Calculated properties

crystal, space group, theory, volume [Å³ per atom]
monoclinic InAl2N3, Cc, r2SCAN, 11.9
orthorhombic TaNbRu, Fmm2, OFR2, 16.3